First-principles data

Nb2Mn3Ge (space group R-3m), neutral antisite germanium on the niobium sublattice (Ge(Nb)), 24-atom host supercell, chemical potentials taken from the elemental phases / HSE (remark: doubtful: it includes the strain energy of another functional's geometry) / formation energy E_f: -0.43 eV
AuCu2Sn3 (space group P-3m1), neutral vacancy on the tin sublattice (V(Sn)) (site 1 of 3), 36-atom host supercell, chemical potentials taken from the elemental phases / SevenNet-0 (machine-learned potential) / formation energy E_f: 1.21 eV
Ca2BiAs (space group P4/mmm), neutral antisite bismuth on the arsenic sublattice (Bi(As)), 32-atom host supercell, chemical potentials taken from the elemental phases / HSE (remark: doubtful: it includes the strain energy of another functional's geometry) / formation energy E_f: 0.53 eV
Sr2Cu4SnGe3 (space group P-4m2), neutral antisite copper on the tin sublattice (Cu(Sn)), 40-atom host supercell, chemical potentials taken from the elemental phases / GGA-PBEsol / formation energy E_f: 0.69 eV
La2Pt3AgGe4 (space group P-4m2), neutral vacancy on the platinum sublattice (V(Pt)) (4-fold site), 30-atom host supercell, chemical potentials taken from the elemental phases / r²SCAN+SOC (remark: doubtful: it includes the strain energy of another functional's geometry) / formation energy E_f: 1.75 eV
PtAu4Ag (space group Cmc2_1), neutral antisite silver on the gold sublattice (Ag(Au)) (next to 3 Ag, 7 Au and 2 Pt), 36-atom host supercell, chemical potentials taken from the elemental phases / r²SCAN+SOC (remark: doubtful: it includes the strain energy of another functional's geometry) / formation energy E_f: -0.08 eV
Sc2Co3Ga (space group R-3m), neutral vacancy on the gallium sublattice (V(Ga)), 24-atom host supercell, chemical potentials taken from the elemental phases / r²SCAN+rVV10 (remark: doubtful: it includes the strain energy of another functional's geometry) / formation energy E_f: 1.00 eV
Fe2CoGa (space group P4/mmm), neutral vacancy on the iron sublattice (V(Fe)), 32-atom host supercell, chemical potentials taken from the elemental phases / r²SCAN / formation energy E_f: 1.62 eV
Nb2W2S5Te3 (space group P3m1), neutral antisite tellurium on the sulfur sublattice (Te(S)) (site 5 of 5), 36-atom host supercell, chemical potentials taken from the elemental phases / rVV10 / formation energy E_f: 1.12 eV
TiBiSe2 (space group P-6m2), neutral antisite titanium on the bismuth sublattice (Ti(Bi)), 36-atom host supercell, chemical potentials taken from the elemental phases / DFT-LDA (remark: doubtful: it includes the strain energy of another functional's geometry) / formation energy E_f: 0.07 eV
Sr3Bi2S4Te2 (space group R-3m), neutral vacancy on the sulfur sublattice (V(S)) (next to 6 Sr), 33-atom host supercell, chemical potentials taken from the elemental phases / rev-vdW-DF2 (remark: doubtful: it includes the strain energy of another functional's geometry) / formation energy E_f: 5.04 eV
IrRh2NiAl4 (space group R-3m), neutral vacancy on the iridium sublattice (V(Ir)), 32-atom host supercell, chemical potentials taken from the elemental phases / HSE (remark: doubtful: it includes the strain energy of another functional's geometry) / formation energy E_f: 1.93 eV
ScCu9In2 (space group C2/m), neutral vacancy on the copper sublattice (V(Cu)) (site 1 of 3), 36-atom host supercell, chemical potentials taken from the elemental phases / r²SCAN+D3(BJ) / formation energy E_f: 0.53 eV
In4GaP2As3 (space group P1), neutral As vacancy (site 3 of 3), 30-atom cell, from the pure elements / r²SCAN+D4 / formation energy E_f: 2.95 eV
Pt4GaSn (space group P4/mmm), neutral antisite platinum on the tin sublattice (Pt(Sn)), 24-atom host supercell, chemical potentials taken from the elemental phases / MACE-MPA-0 (machine-learned potential) / formation energy E_f: 2.14 eV
Sn4Ge11Si (space group P3m1), neutral Sn vacancy (site 4 of 4), 48-atom cell, from the pure elements / r²SCAN (remark: doubtful: a label or description may not fit the structure that was computed) / formation energy E_f: -0.21 eV
Mg3RhPt2 (space group P-3m1), neutral vacancy on the rhodium sublattice (V(Rh)), 48-atom host supercell, chemical potentials taken from the elemental phases / HSE (remark: doubtful: it includes the strain energy of another functional's geometry) / formation energy E_f: 1.42 eV
WV3SeTe7 (space group R3m), neutral antisite tungsten on the tellurium sublattice (W(Te)) (site 6 of 7), 36-atom host supercell, chemical potentials taken from the elemental phases / r²SCAN+rVV10 / formation energy E_f: 4.10 eV
Zr3RhCu2Al3 (space group P31m), neutral boron interstitial (B(i)), 27-atom host supercell, chemical potentials taken from the elemental phases / AM05 (remark: doubtful: it includes the strain energy of another functional's geometry) / formation energy E_f: 0.53 eV
Ga6N2P3As (space group P3m1), neutral P-on-N antisite (site 1 of 2), 36-atom cell, from the pure elements / r²SCAN+D3(BJ)-ATM / formation energy E_f: -1.03 eV
SrLa2ZrO6 (space group R3), neutral Sr-on-La antisite (site 1 of 2), 70-atom cell, from the pure elements / GGA-PBEsol / formation energy E_f: 3.69 eV
YScSe2 (space group R3m), neutral vacancy on the selenium sublattice (V(Se)) (site 2 of 2), 28-atom host supercell, chemical potentials taken from the elemental phases / r²SCAN+SOC (remark: doubtful: it includes the strain energy of another functional's geometry) / formation energy E_f: 4.91 eV
K2SrSnCl6 (space group R3), neutral Li interstitial, 30-atom cell, from the pure elements / r²SCAN / formation energy E_f: -0.42 eV
CaY2Cu (space group P4/mmm), neutral yttrium interstitial (Y(i)), 32-atom host supercell, chemical potentials taken from the elemental phases / GGA-PBEsol / formation energy E_f: 1.64 eV
Sr2CaCu2 (space group P4/mbm), neutral Ar interstitial, 30-atom cell, from the pure elements / GGA-PBEsol / formation energy E_f: 2.62 eV
YSc4In3N8 (space group C2/m), neutral vacancy on the nitrogen sublattice (V(N)) (next to 2 In and 4 Sc), 32-atom host supercell, chemical potentials taken from the elemental phases / BEEF-vdW (remark: doubtful: it includes the strain energy of another functional's geometry) / formation energy E_f: 2.44 eV
CaP4 (space group P2_1/c), neutral vacancy on the phosphorus sublattice (V(P)) (3-fold site), 30-site supercell, μ_Ca at the Ca-rich limit / PET-OMat-S (machine-learned potential) / formation energy E_f: 0.95 eV
Pd2AuSn (space group P4/mmm), neutral antisite palladium on the gold sublattice (Pd(Au)), 32-atom host supercell, chemical potentials taken from the elemental phases / MACE-MPA-0 (machine-learned potential) / formation energy E_f: -0.64 eV
ordered W0.5Mo0.5Rh (space group I4/mmm), neutral antisite molybdenum on the tungsten sublattice (Mo(W)), 32-atom host supercell, chemical potentials taken from the elemental phases / r²SCAN / formation energy E_f: -0.04 eV
LaLuSc2Se6 (space group P3m1), neutral antisite lanthanum on the scandium sublattice (La(Sc)) (site 2 of 2), 30-atom host supercell, chemical potentials taken from the elemental phases / r²SCAN (remark: doubtful: it includes the strain energy of another functional's geometry) / formation energy E_f: -1.08 eV
Cd2Zn2S3Se (space group P3m1), neutral xenon interstitial (Xe(i)), 32-atom host supercell, chemical potentials taken from the elemental phases / PET-MAD-S 1.6 (machine-learned potential) / formation energy E_f: 5.33 eV
Au3Ag7Sn (space group P3m1), neutral vacancy on the silver sublattice (V(Ag)) (next to 8 Ag, 2 Au and 1 Sn), 33-atom host supercell, chemical potentials taken from the elemental phases / HSE (remark: doubtful: it includes the strain energy of another functional's geometry) / formation energy E_f: 0.59 eV